First-principles data

1. tantala (Cmmm), under biaxial strain of -0.5% in the (001) plane: DFT-PBEsol distance from Ta to its farthest first-shell neighbor 2.184 Å, strain along the (001) plane normal 0.055 %